Relaxed structures from a DFT study of interstitial Na near the interface of amorphous Al2O3 on amorphous InGaZnO4

They can include metastable forms and reference structures, such as a clean host or a free molecule. Learned potentials proposed many of the starting structures, and made any amorphous part.

A periodic cell (Al52Ga20In20NaO158Zn20, net moment 1 μB), relaxed in HSE06:
271
Lattice="11 0 0 0 11 0 0 0 25.6374" pbc="T T T"
O 7.579 9.473 0.198
O 0.265 9.912 0.21
Ga 8.305 3.765 0.296
In 2.584 3.954 0.487
O 5.696 7.198 0.628
Zn 6.927 0.238 0.656
Zn 3.545 0.549 0.658
In 9.407 9.077 1.033
Ga 5.686 5.312 1.067
O 8.983 5.339 1.065
In 10.958 6.136 1.14
In 3.575 7.523 1.056
O 1.389 7.715 1.1
O 5.839 3.224 1.166
O 3.834 5.403 1.274
O 3.067 2.209 1.633
O 9.084 2.69 1.596
Zn 10.995 2.888 1.612
O 3.342 9.814 1.576
O 0.391 0.957 1.709
Zn 1.461 9.647 1.806
O 0.94 4.475 2.165
O 5.822 0.298 2.322
O 9.661 7.541 2.504
O 8.801 10.573 2.455
Ga 5.813 2.119 2.573
O 6.375 5.558 2.854
Zn 8.442 5.813 2.924
Ga 10.367 0.291 3.068
O 4.282 7.695 3.071
Ga 2.845 2.018 3.431
Zn 8.858 2.859 3.507
O 0.415 9.728 3.474
In 4.27 9.873 3.464
O 1.057 6.706 3.703
O 7.164 2.069 3.828
O 4.598 2.671 3.892
Ga 10.747 7.982 3.938
Zn 5 4.676 3.99
Ga 1.361 4.862 3.96
O 2.921 0.351 4.143
In 7.364 10.91 4.11
O 9.323 4.556 4.235
O 1.633 3.002 4.346
Zn 2.868 7.119 4.259
In 6.002 7.318 4.301
O 6.027 9.371 4.392
O 10.116 1.461 4.464
O 3.221 5.186 4.598
O 7.897 6.896 4.989
Zn 1.612 10.177 5.024
O 2.969 8.818 5.145
Ga 5.689 2.408 5.514
O 8.726 10.081 5.484
O 6.166 4.207 5.558
Zn 0.145 2.962 5.669
O 10.637 8.152 5.736
O 6.486 0.842 5.914
O 0.873 4.915 5.886
In 8.269 4.998 5.933
O 5.084 6.824 6.178
In 2.794 4.098 6.435
In 9.758 0.558 6.453
In 8.638 8.237 6.54
O 4.132 2.401 6.649
Zn 0.291 6.557 6.681
O 0.826 10.765 6.719
O 9.728 2.63 7.022
In 3.85 8.269 6.957
Zn 2.729 0.933 7.111
O 1.514 2.567 7.201
O 9.423 6.315 7.318
O 4.144 10.367 7.326
Zn 5.697 5.371 7.383
O 1.702 7.687 7.623
In 6.349 10.799 7.66
O 7.457 4.481 7.802
O 7.064 8.803 7.827
Ga 0.781 9.309 7.87
O 8.406 0.45 8.105
O 4.009 4.569 8.149
In 8.071 2.574 8.501
Ga 4.386 2.658 8.601
O 6.069 1.88 8.669
O 10.104 9.077 8.651
In 0.23 3.016 8.799
Zn 8.725 5.519 8.959
O 3.3 1.115 9.117
O 4.207 8.271 9.058
Ga 3.873 10.172 9.218
O 1.941 9.726 9.344
O 5.937 6.025 9.485
O 10.935 1.111 9.566
O 9.439 3.783 9.649
Zn 2.093 7.664 9.612
In 6.308 8.141 9.67
O 5.682 10.354 9.825
In 9.334 10.914 9.922
Zn 1.624 0.476 10.118
O 1.647 3.866 10.05
Ga 4.354 5.24 10.099
O 8.316 7 10.23
Ga 9.91 7.965 10.17
O 4.425 3.375 10.396
O 0.348 6.912 10.486
Zn 6.132 1.2 10.559
O 8.072 1.487 10.577
O 3.02 6.417 10.719
Ga 2.814 2.954 11.239
Zn 6.926 5.652 11.285
O 9.742 9.436 11.333
In 1.218 5.316 11.604
O 2.124 1.351 11.718
In 9.182 2.76 11.758
O 3.398 9.313 11.83
O 5.118 5.769 11.949
Ga 4.168 7.445 11.955
O 5.891 8.338 11.969
O 5.234 1.166 12.238
O 10.797 3.832 12.305
O 8.003 4.49 12.321
Zn 5.034 10.252 12.399
Na 9.5 6.103 12.531
O 2.714 4.166 12.596
O 10.127 1.059 12.823
Ga 0.947 1.21 13.101
Ga 9.836 9.133 13.177
Ga 2.317 9.103 13.34
O 8.461 7.889 13.354
Zn 4.258 4.817 13.464
O 3.223 7.331 13.51
O 0.549 8.336 13.462
Ga 5.922 2.009 13.672
O 7.78 2.186 13.741
O 0.489 5.694 13.653
Ga 6.759 8.366 13.72
O 1.6 10.74 13.948
O 5.848 3.817 14.007
Al 7.706 4.051 14.036
O 6.272 10.129 14.043
Al 0.08 4.024 14.102
O 0.992 2.526 14.323
Al 0.662 7.044 14.698
O 9.588 10.039 14.736
In 9.298 1.12 14.832
O 9.42 3.811 14.826
O 7.495 5.585 15.008
O 3.182 9.227 15.105
O 5.766 7.581 15.206
O 4.138 5.69 15.344
Al 3.675 7.5 15.317
O 5.306 1.427 15.351
Al 6.185 10.902 15.629
O 10.236 7.253 15.692
Al 2.019 10.424 15.685
O 3.088 3.409 15.829
Al 5.849 5.694 15.796
O 2.003 6.779 15.758
O 0.682 4.285 16.032
Al 1.42 2.533 16.075
Al 2.472 5.057 16.096
Al 8.645 6.521 16.061
O 7.79 0.361 16.208
Al 9.874 8.991 16.165
O 2.257 1.011 16.314
Al 4.615 2.755 16.396
O 8.203 8.266 16.385
O 0.559 9.624 16.385
O 10.545 1.907 16.473
Al 9.814 3.593 16.666
O 5.769 4.099 16.742
O 5.55 9.743 16.779
Al 6.522 8.212 16.915
O 8.087 2.824 17.249
O 8.938 5.155 17.185
O 6.679 6.378 17.344
O 3.982 7.659 17.296
Al 7.288 4.343 17.61
O 2.772 10.178 17.688
Al 7.883 1.165 17.771
Al 4.224 9.305 17.844
O 4.314 1.952 17.923
O 2.518 5.216 17.862
O 1.548 2.601 18.049
Al 2.654 1.077 18.14
Al 1.039 9.59 18.09
Al 2.748 6.88 18.334
O 10.333 3.532 18.488
O 10.191 9.104 18.492
O 6.486 0.536 18.648
Al 10.893 1.801 18.612
O 1.394 7.957 18.587
O 9.33 0.814 18.721
Al 1.156 4.314 18.654
O 6.717 8.486 18.703
O 0.884 0.217 18.812
O 0.124 5.759 18.888
Al 7.207 6.785 19.139
Al 9.461 5.063 19.203
O 7.471 4.757 19.321
O 8.947 6.85 19.31
Al 10.702 7.447 19.26
Al 5.127 1.519 19.468
O 4.553 9.355 19.629
Al 9.488 10.306 19.621
Al 6.381 9.967 19.786
O 3.349 0.902 19.876
O 3.477 6.737 19.941
O 1.881 4.252 20.346
O 5.959 6.392 20.349
O 0.454 1.929 20.422
O 5.995 2.812 20.447
O 8.004 10.164 20.479
Al 0.976 0.214 20.699
Al 4.854 7.77 20.734
Al 6.157 4.631 20.789
O 2.068 9.774 20.831
O 5.573 0.362 20.873
O 9.769 4.721 20.929
Al 3.759 10.482 20.934
O 0.102 7.494 20.988
Al 2.955 5.482 21.057
O 10.45 10.373 21.051
O 6.207 8.794 21.438
Al 1.295 3.005 21.47
O 4.378 4.574 21.635
Al 6.602 1.671 21.811
Al 0.054 5.796 21.793
Al 1.662 8.186 21.755
O 3.614 8.256 21.99
O 1.82 6.296 22.134
Al 7.597 9.628 22.115
O 8.265 2.354 22.238
O 7.19 4.861 22.299
Al 8.878 4.213 22.384
O 0.995 0.485 22.508
O 2.687 2.464 22.494
O 0.43 3.985 22.621
O 3.864 10.944 22.741
Al 10.607 10.249 22.847
Al 4.144 3.366 22.91
O 6.993 0.111 22.984
O 9.063 9.084 22.964
O 5.607 2.394 23.117
O 9.782 5.952 23.065
Al 2.462 0.858 23.291
O 0.768 8.872 23.253
O 5.037 6.464 23.578
Al 4.148 7.926 23.619
Al 6.579 5.766 23.705
Al 9.28 7.472 23.743
Al 5.352 10.848 23.714
Al 8.704 1.738 23.856
O 9.993 0.537 24.154
O 9.314 3.554 24.188
O 7.583 7.173 24.173
O 5.365 9.14 24.223
Al 0.102 3.928 24.316
O 4.062 3.477 24.673
O 2.831 8.058 24.747
O 2.139 0.533 24.946
Al 5.716 2.647 25.016
Al 1.042 8.401 24.991
O 6.691 4.62 25.096
O 5.197 0.814 25.207
O 7.504 1.965 25.162
O 1.002 5.128 25.205
O 10.272 7.667 25.202
Al 6.555 8.227 25.174
O 0.57 2.566 25.318
Al 0.432 0.741 25.48

A periodic cell (Al104Ga40In40NaO316Zn40, charge +1), relaxed in HSE06:
541
Lattice="11 11 0 -11 11 0 0 0 25.6374" pbc="T T T"
O -3.426 9.469 0.225
O 7.578 9.456 0.217
O 0.266 9.904 0.237
O 0.255 20.904 0.226
Ga -2.696 3.747 0.31
Ga -2.691 14.753 0.298
In 2.587 3.954 0.499
In 2.589 14.944 0.484
O -5.303 7.2 0.644
Zn 6.912 11.218 0.645
O 5.703 7.19 0.655
Zn -4.092 11.233 0.659
Zn 3.548 11.532 0.661
Zn -7.468 11.556 0.664
In -1.596 9.071 1.047
In -1.596 20.064 1.047
Ga -5.311 5.312 1.06
O -2.014 5.32 1.086
In -0.044 6.128 1.148
In -7.426 7.516 1.056
In 3.582 7.516 1.07
O 1.393 7.704 1.123
Ga -5.312 16.307 1.085
O -2.015 16.327 1.073
In -0.042 17.128 1.139
O 1.387 18.708 1.108
O -5.166 14.228 1.186
O 5.849 14.21 1.171
O 3.836 5.396 1.307
O 3.837 16.394 1.277
O -1.917 2.679 1.622
Zn -0.005 2.885 1.622
O -7.665 9.826 1.592
O 3.348 9.794 1.584
O 3.064 13.197 1.627
O -1.916 13.683 1.609
Zn -0.008 13.879 1.611
O 0.389 0.951 1.725
O 0.393 11.952 1.726
O -7.939 13.212 1.654
Zn -9.542 9.642 1.811
Zn 1.466 9.637 1.824
O 0.926 4.476 2.195
O 0.926 15.464 2.175
O -5.179 11.299 2.342
O 5.822 11.271 2.324
O -1.339 7.53 2.52
O 8.81 10.547 2.494
O -2.194 10.56 2.485
O -1.344 18.527 2.522
Ga -5.191 13.12 2.587
Ga 5.826 13.092 2.564
O -4.623 5.561 2.851
Zn -2.556 5.793 2.936
O -4.619 16.564 2.883
Zn -2.557 16.796 2.921
O -6.719 7.703 3.062
O 4.302 7.689 3.096
Ga -0.629 11.284 3.082
Ga 10.373 11.286 3.086
Ga 2.857 13.001 3.422
Zn -2.142 2.848 3.53
O 0.415 9.717 3.494
In -6.74 9.879 3.474
In 4.292 9.868 3.459
Ga -8.157 13.024 3.451
Zn -2.145 13.856 3.512
O 0.418 20.719 3.485
O 1.065 6.706 3.733
O 1.067 17.703 3.708
O 7.168 13.037 3.829
O -3.837 13.068 3.839
O 4.61 13.645 3.874
O -6.401 13.677 3.911
Ga -0.246 18.971 3.945
Ga 1.359 4.865 3.987
Ga -0.254 7.972 3.951
Zn -6.002 15.683 4.01
Zn 5.002 15.654 3.962
Ga 1.365 15.857 3.953
In -3.641 10.912 4.118
In 7.394 10.891 4.142
O 2.921 11.328 4.118
O -8.081 11.362 4.174
O -1.694 15.552 4.248
O -1.701 4.542 4.275
Zn 2.877 7.12 4.272
In -4.999 7.321 4.266
In 6.019 7.323 4.331
Zn 2.885 18.105 4.262
O 1.63 3.007 4.37
O -4.981 9.377 4.405
O 6.033 9.377 4.424
O 1.663 13.988 4.363
O -0.884 1.44 4.495
O -0.877 12.456 4.479
O 3.221 16.167 4.549
O 3.219 5.185 4.63
O -3.121 6.894 4.989
Zn -9.395 10.169 5.033
Zn 1.625 10.173 5.026
O -8.035 8.819 5.127
O -3.102 17.909 5.051
O 2.979 8.816 5.159
O -2.28 10.086 5.499
O 8.747 10.061 5.532
Ga -5.309 13.421 5.53
Ga 5.707 13.379 5.499
O 6.155 15.189 5.526
O -4.824 15.216 5.575
Zn 0.142 2.952 5.687
O -0.4 8.121 5.745
Zn 0.138 13.949 5.667
O -0.346 19.132 5.741
O 0.859 4.917 5.918
O -4.488 11.868 5.935
O 6.569 11.85 5.949
O 0.873 15.89 5.869
In -2.782 5.002 5.951
In -2.722 16.007 5.952
O -5.953 6.831 6.111
O 5.088 6.826 6.196
In 2.8 15.002 6.344
In 2.785 4.105 6.464
In -2.384 8.231 6.54
In 9.772 11.536 6.502
In -1.243 11.551 6.469
O 4.138 13.289 6.581
In -2.315 19.229 6.604
Zn 0.233 6.542 6.722
O -10.169 10.745 6.731
O 0.813 10.742 6.711
O -6.86 13.417 6.666
Zn 0.337 17.545 6.675
In -7.129 8.291 6.929
O -1.259 2.596 7.049
In 3.851 8.268 6.967
O -1.276 13.613 7.025
Zn -8.266 11.95 7.107
Zn 2.751 11.91 7.127
O 1.512 2.567 7.215
O 1.499 13.515 7.186
O -6.856 10.391 7.291
O 4.158 10.358 7.336
O -1.534 17.291 7.329
O -1.65 6.316 7.368
Zn -5.293 16.375 7.407
Zn 5.607 16.376 7.365
O 1.694 7.692 7.611
O 1.741 18.686 7.618
In -4.638 10.814 7.664
In 6.37 10.791 7.681
O -3.587 4.414 7.779
O -3.96 8.813 7.792
O -3.523 15.488 7.819
O 7.084 8.79 7.862
Ga 0.784 9.311 7.886
Ga 0.816 20.297 7.903
O 3.971 15.463 7.998
O -2.578 11.442 8.13
O 4.016 4.588 8.15
O 8.43 11.417 8.159
In 8.067 13.549 8.515
In -2.905 13.574 8.514
O -0.896 9.082 8.645
Ga -6.605 13.677 8.621
Ga 4.406 13.693 8.552
O -0.871 20.039 8.636
O -4.912 12.916 8.689
O 6.068 12.857 8.656
In 0.202 3.019 8.812
In 0.278 13.999 8.814
Zn -2.473 5.501 9.011
O -6.809 8.32 9.031
Zn -2.243 16.513 8.977
O 4.217 8.271 9.056
O -7.685 12.123 9.106
O 3.333 12.139 9.129
O -5.117 6.101 9.249
Ga -7.121 10.21 9.186
Ga 3.89 10.172 9.226
O 1.958 9.739 9.339
O -9.039 9.74 9.35
O -0.044 1.084 9.518
O 5.949 6.031 9.503
O -1.596 3.79 9.649
Zn 2.099 7.645 9.595
In -4.714 8.126 9.627
O -0.026 12.084 9.555
O -1.518 14.771 9.637
Zn 2.237 18.613 9.597
In 6.309 8.142 9.697
O -5.295 10.374 9.768
O 5.698 10.352 9.824
In -1.635 10.917 9.947
O 1.61 3.915 10.019
In 9.354 10.941 9.999
Ga 4.35 5.258 10.134
Ga -1.1 7.92 10.133
Zn -9.357 11.483 10.127
Zn 1.67 11.488 10.144
O 1.677 14.856 10.062
O -2.747 7.064 10.21
O -2.617 17.99 10.236
Ga -1.014 18.948 10.173
O 0.357 6.897 10.379
O -6.616 14.394 10.401
O 4.526 14.419 10.371
Ga 4.693 16.278 10.353
O 0.464 17.93 10.47
Zn -4.835 12.197 10.564
Zn 6.112 12.222 10.56
O -2.893 12.496 10.585
O 8.061 12.498 10.591
O 3.021 6.438 10.725
O 3.2 17.41 10.768
Ga 2.751 3.012 11.24
Ga 2.902 13.98 11.208
O -1.304 9.381 11.301
Zn -4.071 16.666 11.308
O -1.222 20.421 11.326
In 1.06 5.311 11.604
In 1.307 16.334 11.618
O -8.876 12.379 11.712
O 2.175 12.392 11.722
In -1.859 2.807 11.777
O -7.61 9.344 11.843
O 3.389 9.339 11.84
In -1.781 13.795 11.759
O 5.888 8.338 11.949
O 5.119 5.777 11.958
O -5.568 5.921 12.012
Zn -3.472 6.27 11.981
Ga -6.768 7.512 11.984
Ga 4.152 7.451 11.956
O -5.105 8.476 11.965
O -5.731 12.194 12.237
O 5.223 12.185 12.239
O -0.083 3.599 12.29
O -0.182 14.904 12.295
O -2.982 15.501 12.312
O -2.879 4.529 12.417
Zn -6.008 10.314 12.427
Zn 5.008 10.273 12.432
O 2.866 15.222 12.542
O 2.675 4.229 12.577
Na -1.466 17.112 12.571
O -0.906 0.979 12.805
O -0.837 12.116 12.796
Ga 0.907 1.229 13.071
Ga -1.217 8.924 13.095
Ga 0.984 12.242 13.098
O -2.706 7.745 13.214
Ga -1.157 20.172 13.196
Ga -8.689 9.112 13.345
Ga 2.287 9.101 13.342
O -2.539 18.923 13.333
O 0.531 8.276 13.41
Zn 4.232 4.816 13.464
O 3.213 7.348 13.507
Zn 4.373 15.905 13.451
O 3.278 18.343 13.521
O 0.55 19.342 13.472
O 0.438 5.612 13.619
Ga 6.755 8.37 13.723
Ga -5.059 13.025 13.689
Ga 5.924 13.025 13.675
O 7.779 13.173 13.727
O 0.575 16.712 13.664
Ga -4.308 8.436 13.772
O -3.201 13.201 13.758
O 1.542 10.731 13.946
O -9.4 10.758 13.926
O 6.247 10.129 14.044
O -5.147 14.834 13.986
O 5.877 14.826 14.031
Al -3.286 15.072 14.034
Al -3.253 4.048 14.069
Al 0.048 3.964 14.081
O -4.743 10.186 14.079
Al 0.095 15.059 14.102
O 1.052 13.584 14.288
O 0.955 2.471 14.371
Al 0.623 6.967 14.63
O -1.515 9.939 14.577
Al 0.671 18.062 14.723
O 9.59 10.039 14.775
In -1.7 12.06 14.782
In 9.3 12.124 14.843
O -1.57 14.89 14.802
O -1.578 3.726 14.87
O -3.513 5.57 15.05
O -3.52 16.605 15.001
O -7.821 9.239 15.106
O 3.117 9.218 15.114
O -5.241 7.602 15.23
O 5.754 7.59 15.201
O 4.12 5.693 15.341
Al -7.314 7.514 15.337
Al 3.631 7.493 15.318
O 5.297 12.432 15.349
O -5.671 12.452 15.373
O 4.153 16.699 15.358
O -0.802 7.243 15.61
Al 6.169 10.907 15.635
O 1.957 6.752 15.715
Al -8.994 10.44 15.661
Al 1.965 10.423 15.694
Al -4.808 10.93 15.678
O -0.767 18.249 15.701
O 3.078 3.404 15.829
Al -5.148 5.682 15.839
O 3.089 14.413 15.849
Al -5.167 16.707 15.792
O 2.019 17.794 15.773
Al -1.165 8.977 16.036
O 0.683 15.292 16.042
Al 1.416 2.517 16.103
O 0.667 4.264 16.059
Al 2.444 5.046 16.096
Al -2.359 6.498 16.076
Al 1.412 13.542 16.059
Al 2.48 16.062 16.098
Al -2.362 17.519 16.063
O -3.169 11.325 16.218
O 7.773 11.365 16.21
Al -1.125 19.988 16.207
O -8.727 12.002 16.331
O 2.231 12.012 16.305
O -2.802 8.259 16.372
O 8.194 8.262 16.388
O 0.455 9.671 16.387
O -0.478 12.91 16.378
Al -6.395 13.767 16.411
Al 4.611 13.753 16.408
O 0.578 20.613 16.382
O -0.447 1.877 16.536
Al -1.199 14.586 16.64
Al -1.167 3.577 16.695
O -5.24 15.109 16.737
O 5.523 9.743 16.78
O -5.443 9.751 16.805
O 5.767 15.092 16.782
Al -4.473 8.218 16.942
Al 6.511 8.216 16.914
O -2.054 5.145 17.205
O -2.925 13.818 17.228
O -2.076 16.148 17.183
O -7.009 7.668 17.31
O 3.944 7.656 17.285
O 8.093 13.812 17.275
O -4.337 17.383 17.344
O -4.319 6.388 17.366
Al -3.703 4.324 17.636
Al -3.722 15.338 17.606
O -8.218 10.18 17.725
O 2.72 10.165 17.669
Al 4.183 9.304 17.833
Al -3.094 12.164 17.772
Al 7.879 12.153 17.78
O 2.506 5.215 17.861
Al -6.771 9.311 17.867
O 4.297 12.931 17.923
O -6.68 12.956 17.935
O 2.521 16.219 17.867
O 1.526 13.593 18.05
O 1.558 2.591 18.068
Al 0.972 9.588 18.099
Al 2.63 12.066 18.137
Al 1.054 20.587 18.086
Al -8.338 12.071 18.156
Al 2.728 6.875 18.343
Al 2.75 17.883 18.339
O -0.66 3.527 18.516
O -0.683 14.518 18.474
O -0.822 20.094 18.457
Al -0.112 1.784 18.607
O 1.377 7.955 18.573
O -0.799 9.105 18.599
Al 1.153 15.315 18.641
O 1.39 18.953 18.593
Al 1.156 4.304 18.668
O -4.263 8.493 18.724
O 6.706 8.484 18.703
O -4.499 11.542 18.653
O 6.475 11.53 18.653
O -1.66 11.826 18.742
O 9.32 11.801 18.736
Al -0.103 12.81 18.674
O -10.125 11.201 18.823
O 0.879 11.221 18.835
O 0.131 5.756 18.926
O 0.113 16.75 18.879
Al -3.803 17.782 19.134
Al -1.531 5.057 19.226
Al -3.787 6.784 19.16
Al -1.55 16.055 19.196
O -3.529 4.752 19.342
O -2.05 6.838 19.331
Al -0.3 7.448 19.296
O -3.538 15.751 19.318
O -2.06 17.845 19.308
Al -0.304 18.438 19.252
Al -5.865 12.521 19.476
Al 5.113 12.511 19.47
O -6.434 9.354 19.649
O 4.534 9.351 19.621
Al 9.484 10.287 19.616
Al -1.514 10.322 19.664
Al -4.61 9.972 19.805
Al 6.37 9.963 19.781
O 3.464 6.732 19.947
O -7.641 11.902 19.888
O 3.334 11.892 19.879
O 3.48 17.741 19.947
O 1.879 15.252 20.344
O 0.452 1.915 20.433
O 1.887 4.241 20.359
O -5.039 6.393 20.365
O 5.953 6.39 20.351
O 7.998 10.145 20.475
O -3 10.186 20.514
O 0.456 12.93 20.453
O -5.004 13.813 20.462
O 5.983 13.807 20.454
Al -6.142 7.771 20.749
Al 4.842 7.767 20.73
Al -10.034 11.202 20.705
Al 0.979 11.209 20.726
O -8.927 9.771 20.845
Al -4.845 15.63 20.794
Al 6.157 15.628 20.797
O 2.063 9.765 20.856
Al -7.239 10.484 20.944
Al 3.754 10.477 20.938
O -5.42 11.364 20.886
O 5.563 11.356 20.877
O -1.234 15.714 20.926
O -1.233 4.715 20.953
O 0.104 7.486 21.022
O 0.098 18.489 20.982
Al 2.953 5.476 21.069
O -0.558 10.398 21.094
Al 2.954 16.483 21.057
O -0.554 21.348 21.05
O 6.189 8.793 21.441
Al 1.293 2.993 21.476
O -4.788 8.791 21.463
Al 1.306 14.012 21.481
O 4.376 15.579 21.645
O 4.378 4.574 21.651
Al 0.057 5.784 21.815
Al 1.662 8.177 21.779
Al -4.397 12.673 21.822
Al 6.596 12.665 21.812
Al 0.049 16.793 21.788
Al 1.66 19.179 21.756
O -7.386 8.246 22.003
O 3.613 8.238 22.003
Al -3.401 9.629 22.141
Al 7.59 9.617 22.11
O 1.815 17.292 22.134
O 1.824 6.283 22.157
O 8.26 13.347 22.247
O -3.814 4.856 22.313
O -2.734 13.351 22.251
O -3.81 15.856 22.306
Al -2.128 4.201 22.398
Al -2.12 15.207 22.386
O -10.017 11.469 22.518
O 1 11.482 22.536
O -8.317 13.452 22.508
O 2.692 13.463 22.507
O 0.434 3.973 22.636
O 0.428 14.984 22.628
O 3.863 10.936 22.749
O -7.138 10.94 22.753
Al -0.402 21.235 22.849
Al -0.39 10.249 22.875
Al -6.862 14.36 22.92
Al 4.149 14.366 22.915
O -1.936 9.081 22.991
O 9.052 9.073 22.97
O -4.003 11.115 23.012
O 6.992 11.102 22.986
O -1.21 5.939 23.095
O -5.395 13.391 23.133
O 5.61 13.39 23.125
O -1.219 16.944 23.068
O 0.769 8.867 23.279
Al -8.548 11.845 23.297
Al 2.47 11.855 23.306
O 0.759 19.857 23.26
O -5.96 6.465 23.61
O 5.038 6.453 23.618
Al -6.851 7.929 23.63
Al 4.147 7.914 23.63
Al -4.417 5.766 23.716
Al 5.353 10.832 23.713
Al -5.65 10.852 23.726
Al -4.419 16.753 23.715
Al -1.722 18.463 23.748
Al -1.715 7.465 23.759
Al -2.303 12.725 23.867
Al 8.699 12.724 23.861
O -1.69 3.541 24.203
O -3.413 7.17 24.191
O -5.636 9.145 24.241
O 5.366 9.129 24.236
O -1.008 11.532 24.182
O 9.986 11.524 24.165
O -1.684 14.546 24.201
O -3.414 18.157 24.189
Al 0.099 3.92 24.327
Al 0.104 14.92 24.321
O -6.941 14.476 24.687
O 4.069 14.472 24.681
O 2.834 8.047 24.766
O 2.829 19.062 24.759
Al 1.046 8.394 25.011
O -8.871 11.526 24.955
O 2.141 11.521 24.961
Al 5.717 13.636 25.02
Al -5.285 13.652 25.028
Al 1.037 19.396 24.997
O -4.304 4.619 25.11
O -4.309 15.608 25.11
O 1.003 5.115 25.225
O -0.728 7.66 25.226
Al -4.446 8.224 25.185
Al 6.554 8.21 25.183
O -5.809 11.817 25.225
O 5.197 11.801 25.209
O -3.499 12.963 25.18
O 7.504 12.952 25.174
O 1.005 16.119 25.214
O -0.733 18.657 25.213
O 0.56 2.558 25.335
O 0.578 13.559 25.327
Al 0.421 0.734 25.487
Al 0.435 11.734 25.492
